Calculated properties

Calculations on gaseous IrHCl (name: chlorohydridoiridium) with G0W0@ωB97X-D3(BJ)//ωB97X-D3(BJ) (remark: not checked against measurements) yield a BE of occupied level 7 (levels counted from the highest, degeneracies grouped) of 12.2 eV, a BE of occupied level 8 (levels counted from the highest, degeneracies grouped) of 13.2 eV, a BE of occupied level 9 (levels counted from the highest, degeneracies grouped) of 13.4 eV, a BE of occupied level 10 (levels counted from the highest, degeneracies grouped) of 13.6 eV and a BE of occupied level 11 (levels counted from the highest, degeneracies grouped) of 24.3 eV.
With G0W0@ωB97X-D3(BJ)//ωB97X-D3(BJ), we obtain for gaseous Mo(CO)4(PF3) (name: tetracarbonyl(trifluorophosphine)molybdenum) (remark: not checked against measurements) a BE of occupied level 7 (levels counted from the highest, degeneracies grouped) of 15.4 eV, a BE of occupied level 8 (levels counted from the highest, degeneracies grouped) of 15.6 eV, a BE of occupied level 9 (levels counted from the highest, degeneracies grouped) of 16.1 eV, a BE of occupied level 10 (levels counted from the highest, degeneracies grouped) of 16.1 eV, a BE of occupied level 11 (levels counted from the highest, degeneracies grouped) of 17.4 eV and a BE of occupied level 12 (levels counted from the highest, degeneracies grouped) of 18.4 eV.
Calculations on gaseous MoCl2Br2 (name: dibromodichloromolybdenum) with G0W0@ωB97X-D3(BJ)//ωB97X-D3(BJ) (remark: not checked against measurements) yield a BE of occupied level 7 (levels counted from the highest, degeneracies grouped) of 12.4 eV, a BE of occupied level 8 (levels counted from the highest, degeneracies grouped) of 12.6 eV, a BE of occupied level 9 (levels counted from the highest, degeneracies grouped) of 12.8 eV, a BE of occupied level 10 (levels counted from the highest, degeneracies grouped) of 13.0 eV, a BE of occupied level 11 (levels counted from the highest, degeneracies grouped) of 13.0 eV and a BE of occupied level 12 (levels counted from the highest, degeneracies grouped) of 13.1 eV.
With G0W0@ωB97X-D3(BJ)//ωB97X-D3(BJ), we obtain for gaseous Sn(dmamp) (name: (1-dimethylamino-2-methyl-2-propoxo)tin) (remark: not checked against measurements) a BE of occupied level 7 (levels counted from the highest, degeneracies grouped) of 10.1 eV, a BE of occupied level 8 (levels counted from the highest, degeneracies grouped) of 11.4 eV, a BE of occupied level 9 (levels counted from the highest, degeneracies grouped) of 11.7 eV, a BE of occupied level 10 (levels counted from the highest, degeneracies grouped) of 12.3 eV, a BE of occupied level 11 (levels counted from the highest, degeneracies grouped) of 12.3 eV and a BE of occupied level 12 (levels counted from the highest, degeneracies grouped) of 13.0 eV.
Calculations on gaseous HfMeCl2 (name: dichloro(methyl)hafnium) with G0W0@ωB97X-D3(BJ)//ωB97X-D3(BJ) (remark: not checked against measurements) yield a BE of occupied level 7 (levels counted from the highest, degeneracies grouped) of 14.2 eV, a BE of occupied level 8 (levels counted from the highest, degeneracies grouped) of 22.0 eV and a BE of occupied level 9 (levels counted from the highest, degeneracies grouped) of 24.6 eV.
Calculations on gaseous RhCp(CNMe) (name: (cyclopentadienyl)(methyl isocyanide)rhodium) with G0W0@ωB97X-D3(BJ)//ωB97X-D3(BJ) (remark: not checked against measurements; a ground state's spin is unsure) yield a BE of occupied level 7 (levels counted from the highest, degeneracies grouped) of 8.4 eV, a BE of occupied level 8 (levels counted from the highest, degeneracies grouped) of 8.8 eV, a BE of occupied level 9 (levels counted from the highest, degeneracies grouped) of 9.5 eV, a BE of occupied level 10 (levels counted from the highest, degeneracies grouped) of 10.0 eV, a BE of occupied level 11 (levels counted from the highest, degeneracies grouped) of 12.3 eV and a BE of occupied level 12 (levels counted from the highest, degeneracies grouped) of 12.6 eV.
With G0W0@ωB97X-D3(BJ)//ωB97X-D3(BJ), we obtain for gaseous As(O)H2 (name: dihydridooxoarsenic) (remark: not checked against measurements) a BE of occupied level 7 (levels counted from the highest, degeneracies grouped) of 14.3 eV, a BE of occupied level 8 (levels counted from the highest, degeneracies grouped) of 14.5 eV, a BE of occupied level 9 (levels counted from the highest, degeneracies grouped) of 14.8 eV, a BE of occupied level 10 (levels counted from the highest, degeneracies grouped) of 20.0 eV, a BE of occupied level 11 (levels counted from the highest, degeneracies grouped) of 20.5 eV and a BE of occupied level 12 (levels counted from the highest, degeneracies grouped) of 28.8 eV.
Calculations on gaseous CH2=CHCN (name: acrylonitrile) with G0W0@ωB97X-D3(BJ)//ωB97X-D3(BJ) yield a BE of occupied level 7 (levels counted from the highest, degeneracies grouped) of 18.3 eV.
Calculations on gaseous NbMe4 (name: tetramethylniobium) with G0W0@ωB97X-D3(BJ)//ωB97X-D3(BJ) (remark: not checked against measurements) yield a BE of occupied level 7 (levels counted from the highest, degeneracies grouped) of 21.4 eV.
Calculations on gaseous B(OH)2 (name: dihydroxoboron) with G0W0@ωB97X-D3(BJ)//ωB97X-D3(BJ) (remark: not checked against measurements) yield a BE of occupied level 7 (levels counted from the highest, degeneracies grouped) of 17.9 eV, a BE of occupied level 8 (levels counted from the highest, degeneracies grouped) of 20.5 eV, a BE of occupied level 9 (levels counted from the highest, degeneracies grouped) of 32.2 eV and a BE of occupied level 10 (levels counted from the highest, degeneracies grouped) of 32.9 eV.
With G0W0@ωB97X-D3(BJ)//ωB97X-D3(BJ), we obtain for gaseous AlH2(NMe3) (name: dihydrido(trimethylamine)aluminium) (remark: not checked against measurements) a BE of occupied level 7 (levels counted from the highest, degeneracies grouped) of 13.2 eV, a BE of occupied level 8 (levels counted from the highest, degeneracies grouped) of 14.0 eV, a BE of occupied level 9 (levels counted from the highest, degeneracies grouped) of 14.3 eV, a BE of occupied level 10 (levels counted from the highest, degeneracies grouped) of 15.1 eV, a BE of occupied level 11 (levels counted from the highest, degeneracies grouped) of 17.0 eV and a BE of occupied level 12 (levels counted from the highest, degeneracies grouped) of 17.7 eV.
Calculations on gaseous ScCl3(PH3) (name: trichloro(phosphine)scandium) with G0W0@ωB97X-D3(BJ)//ωB97X-D3(BJ) (remark: not checked against measurements) yield a BE of occupied level 7 (levels counted from the highest, degeneracies grouped) of 22.8 eV and a BE of occupied level 8 (levels counted from the highest, degeneracies grouped) of 23.9 eV.
With G0W0@ωB97X-D3(BJ)//ωB97X-D3(BJ), we obtain for gaseous GeF2I2 (name: difluorodiiodogermane) a BE of occupied level 7 (levels counted from the highest, degeneracies grouped) of 16.0 eV, a BE of occupied level 8 (levels counted from the highest, degeneracies grouped) of 16.6 eV and a BE of occupied level 9 (levels counted from the highest, degeneracies grouped) of 19.0 eV.
With G0W0@ωB97X-D3(BJ)//ωB97X-D3(BJ), we obtain for gaseous SiH(NEt2) (name: (diethylamido)hydridosilicon) a BE of occupied level 7 (levels counted from the highest, degeneracies grouped) of 14.2 eV, a BE of occupied level 8 (levels counted from the highest, degeneracies grouped) of 14.5 eV, a BE of occupied level 9 (levels counted from the highest, degeneracies grouped) of 15.0 eV, a BE of occupied level 10 (levels counted from the highest, degeneracies grouped) of 15.4 eV, a BE of occupied level 11 (levels counted from the highest, degeneracies grouped) of 16.3 eV and a BE of occupied level 12 (levels counted from the highest, degeneracies grouped) of 17.4 eV.
Calculations on gaseous SnMe(OMe)2 (name: dimethoxo(methyl)tin) with G0W0@ωB97X-D3(BJ)//ωB97X-D3(BJ) (remark: not checked against measurements) yield a BE of occupied level 7 (levels counted from the highest, degeneracies grouped) of 12.1 eV, a BE of occupied level 8 (levels counted from the highest, degeneracies grouped) of 12.7 eV, a BE of occupied level 9 (levels counted from the highest, degeneracies grouped) of 14.2 eV, a BE of occupied level 10 (levels counted from the highest, degeneracies grouped) of 14.5 eV, a BE of occupied level 11 (levels counted from the highest, degeneracies grouped) of 14.8 eV and a BE of occupied level 12 (levels counted from the highest, degeneracies grouped) of 15.2 eV.
Calculations on gaseous WF5(NH2) (name: amidopentafluorotungsten) with G0W0@ωB97X-D3(BJ)//ωB97X-D3(BJ) (remark: not checked against measurements) yield a BE of occupied level 7 (levels counted from the highest, degeneracies grouped) of 16.8 eV, a BE of occupied level 8 (levels counted from the highest, degeneracies grouped) of 17.5 eV, a BE of occupied level 9 (levels counted from the highest, degeneracies grouped) of 18.0 eV, a BE of occupied level 10 (levels counted from the highest, degeneracies grouped) of 18.9 eV, a BE of occupied level 11 (levels counted from the highest, degeneracies grouped) of 18.9 eV and a BE of occupied level 12 (levels counted from the highest, degeneracies grouped) of 28.1 eV.
With G0W0@ωB97X-D3(BJ)//ωB97X-D3(BJ), we obtain for gaseous Al(SiH3)2 (name: bis(silyl)aluminium) (remark: not checked against measurements) a BE of occupied level 7 (levels counted from the highest, degeneracies grouped) of 12.9 eV, a BE of occupied level 8 (levels counted from the highest, degeneracies grouped) of 17.6 eV and a BE of occupied level 9 (levels counted from the highest, degeneracies grouped) of 17.8 eV.
Calculations on gaseous Sn(OH)3 (name: trihydroxotin) with G0W0@ωB97X-D3(BJ)//ωB97X-D3(BJ) (remark: not checked against measurements) yield a BE of occupied level 7 (levels counted from the highest, degeneracies grouped) of 14.0 eV, a BE of occupied level 8 (levels counted from the highest, degeneracies grouped) of 16.5 eV, a BE of occupied level 9 (levels counted from the highest, degeneracies grouped) of 17.9 eV, a BE of occupied level 10 (levels counted from the highest, degeneracies grouped) of 30.3 eV and a BE of occupied level 11 (levels counted from the highest, degeneracies grouped) of 30.8 eV.
With G0W0@ωB97X-D3(BJ)//ωB97X-D3(BJ), we obtain for gaseous ZrMeCl (name: chloro(methyl)zirconium) (remark: not checked against measurements; a ground state's spin is unsure) a BE of occupied level 7 (levels counted from the highest, degeneracies grouped) of 21.6 eV, a BE of occupied level 8 (levels counted from the highest, degeneracies grouped) of 23.9 eV, a BE of occupied level 9 (levels counted from the highest, degeneracies grouped) of 36.3 eV and a BE of occupied level 10 (levels counted from the highest, degeneracies grouped) of 37.3 eV.
With G0W0@ωB97X-D3(BJ)//ωB97X-D3(BJ), we obtain for gaseous B(vinyl)2 (name: divinylboron) (remark: not checked against measurements) a BE of occupied level 7 (levels counted from the highest, degeneracies grouped) of 13.1 eV, a BE of occupied level 8 (levels counted from the highest, degeneracies grouped) of 14.7 eV, a BE of occupied level 9 (levels counted from the highest, degeneracies grouped) of 14.9 eV, a BE of occupied level 10 (levels counted from the highest, degeneracies grouped) of 16.0 eV, a BE of occupied level 11 (levels counted from the highest, degeneracies grouped) of 16.4 eV and a BE of occupied level 12 (levels counted from the highest, degeneracies grouped) of 19.5 eV.
With G0W0@ωB97X-D3(BJ)//ωB97X-D3(BJ), we obtain for gaseous YCl3(py) (name: trichloro(pyridine)yttrium) (remark: not checked against measurements) a BE of occupied level 7 (levels counted from the highest, degeneracies grouped) of 12.1 eV, a BE of occupied level 8 (levels counted from the highest, degeneracies grouped) of 12.6 eV, a BE of occupied level 9 (levels counted from the highest, degeneracies grouped) of 14.4 eV, a BE of occupied level 10 (levels counted from the highest, degeneracies grouped) of 15.3 eV, a BE of occupied level 11 (levels counted from the highest, degeneracies grouped) of 15.7 eV and a BE of occupied level 12 (levels counted from the highest, degeneracies grouped) of 16.3 eV.
Calculations on gaseous YCl2I (name: dichloroiodoyttrium) with G0W0@ωB97X-D3(BJ)//ωB97X-D3(BJ) (remark: not checked against measurements) yield a BE of occupied level 7 (levels counted from the highest, degeneracies grouped) of 20.7 eV, a BE of occupied level 8 (levels counted from the highest, degeneracies grouped) of 24.2 eV and a BE of occupied level 9 (levels counted from the highest, degeneracies grouped) of 34.2 eV.
With G0W0@ωB97X-D3(BJ)//ωB97X-D3(BJ), we obtain for gaseous Si(CH2tBu)(OMe)3 (name: trimethoxy(neopentyl)silane) a BE of occupied level 7 (levels counted from the highest, degeneracies grouped) of 12.7 eV, a BE of occupied level 8 (levels counted from the highest, degeneracies grouped) of 12.9 eV, a BE of occupied level 9 (levels counted from the highest, degeneracies grouped) of 13.8 eV, a BE of occupied level 10 (levels counted from the highest, degeneracies grouped) of 15.0 eV, a BE of occupied level 11 (levels counted from the highest, degeneracies grouped) of 15.1 eV and a BE of occupied level 12 (levels counted from the highest, degeneracies grouped) of 15.4 eV.
Calculations on gaseous RhCp(PF3) (name: (cyclopentadienyl)(trifluorophosphine)rhodium) with G0W0@ωB97X-D3(BJ)//ωB97X-D3(BJ) (remark: not checked against measurements; a ground state's spin is unsure) yield a BE of occupied level 7 (levels counted from the highest, degeneracies grouped) of 12.6 eV, a BE of occupied level 8 (levels counted from the highest, degeneracies grouped) of 13.5 eV, a BE of occupied level 9 (levels counted from the highest, degeneracies grouped) of 14.0 eV, a BE of occupied level 10 (levels counted from the highest, degeneracies grouped) of 14.5 eV, a BE of occupied level 11 (levels counted from the highest, degeneracies grouped) of 15.2 eV and a BE of occupied level 12 (levels counted from the highest, degeneracies grouped) of 15.7 eV.
With G0W0@ωB97X-D3(BJ)//ωB97X-D3(BJ), we obtain for gaseous MoCl4(PMe3)2 (name: tetrachlorobis(trimethylphosphine)molybdenum) (remark: not checked against measurements) a BE of occupied level 7 (levels counted from the highest, degeneracies grouped) of 11.2 eV, a BE of occupied level 8 (levels counted from the highest, degeneracies grouped) of 11.2 eV, a BE of occupied level 9 (levels counted from the highest, degeneracies grouped) of 11.4 eV, a BE of occupied level 10 (levels counted from the highest, degeneracies grouped) of 11.5 eV, a BE of occupied level 11 (levels counted from the highest, degeneracies grouped) of 11.6 eV and a BE of occupied level 12 (levels counted from the highest, degeneracies grouped) of 12.2 eV.
Calculations on gaseous Si(NCO)2 (name: bis(isocyanato)silicon) with G0W0@ωB97X-D3(BJ)//ωB97X-D3(BJ) yield a BE of occupied level 7 (levels counted from the highest, degeneracies grouped) of 16.4 eV, a BE of occupied level 8 (levels counted from the highest, degeneracies grouped) of 17.3 eV, a BE of occupied level 9 (levels counted from the highest, degeneracies grouped) of 17.8 eV and a BE of occupied level 10 (levels counted from the highest, degeneracies grouped) of 18.4 eV.
With G0W0@ωB97X-D3(BJ)//ωB97X-D3(BJ), we obtain for gaseous MeCHO (name: acetaldehyde) a BE of occupied level 7 (levels counted from the highest, degeneracies grouped) of 19.9 eV.
Calculations on gaseous B(CF3)2 (name: bis(trifluoromethyl)boron) with G0W0@ωB97X-D3(BJ)//ωB97X-D3(BJ) (remark: not checked against measurements) yield a BE of occupied level 7 (levels counted from the highest, degeneracies grouped) of 16.5 eV, a BE of occupied level 8 (levels counted from the highest, degeneracies grouped) of 17.4 eV, a BE of occupied level 9 (levels counted from the highest, degeneracies grouped) of 20.2 eV, a BE of occupied level 10 (levels counted from the highest, degeneracies grouped) of 20.7 eV, a BE of occupied level 11 (levels counted from the highest, degeneracies grouped) of 21.6 eV and a BE of occupied level 12 (levels counted from the highest, degeneracies grouped) of 24.2 eV.
Calculations on gaseous MoCl2(PMe3) (name: dichloro(trimethylphosphine)molybdenum) with G0W0@ωB97X-D3(BJ)//ωB97X-D3(BJ) (remark: not checked against measurements) yield a BE of occupied level 7 (levels counted from the highest, degeneracies grouped) of 10.8 eV, a BE of occupied level 8 (levels counted from the highest, degeneracies grouped) of 10.8 eV, a BE of occupied level 9 (levels counted from the highest, degeneracies grouped) of 11.2 eV, a BE of occupied level 10 (levels counted from the highest, degeneracies grouped) of 11.4 eV, a BE of occupied level 11 (levels counted from the highest, degeneracies grouped) of 12.0 eV and a BE of occupied level 12 (levels counted from the highest, degeneracies grouped) of 12.4 eV.
With G0W0@ωB97X-D3(BJ)//ωB97X-D3(BJ), we obtain for gaseous GaFI (name: fluoroiodogallium) (remark: not checked against measurements) a BE of occupied level 7 (levels counted from the highest, degeneracies grouped) of 15.7 eV, a BE of occupied level 8 (levels counted from the highest, degeneracies grouped) of 16.2 eV, a BE of occupied level 9 (levels counted from the highest, degeneracies grouped) of 21.4 eV, a BE of occupied level 10 (levels counted from the highest, degeneracies grouped) of 27.6 eV and a BE of occupied level 11 (levels counted from the highest, degeneracies grouped) of 35.2 eV.
Calculations on gaseous Rh(N2) (name: (dinitrogen)rhodium) with G0W0@ωB97X-D3(BJ)//ωB97X-D3(BJ) (remark: not checked against measurements) yield a BE of occupied level 7 (levels counted from the highest, degeneracies grouped) of 15.5 eV, a BE of occupied level 8 (levels counted from the highest, degeneracies grouped) of 16.1 eV, a BE of occupied level 9 (levels counted from the highest, degeneracies grouped) of 19.4 eV and a BE of occupied level 10 (levels counted from the highest, degeneracies grouped) of 34.1 eV.
Calculations on gaseous MnCp(CO)2(CNMe) (name: dicarbonyl(cyclopentadienyl)(methyl isocyanide)manganese) with G0W0@ωB97X-D3(BJ)//ωB97X-D3(BJ) (remark: not checked against measurements) yield a BE of occupied level 7 (levels counted from the highest, degeneracies grouped) of 13.1 eV, a BE of occupied level 8 (levels counted from the highest, degeneracies grouped) of 13.3 eV, a BE of occupied level 9 (levels counted from the highest, degeneracies grouped) of 13.8 eV, a BE of occupied level 10 (levels counted from the highest, degeneracies grouped) of 13.9 eV, a BE of occupied level 11 (levels counted from the highest, degeneracies grouped) of 14.6 eV and a BE of occupied level 12 (levels counted from the highest, degeneracies grouped) of 14.8 eV.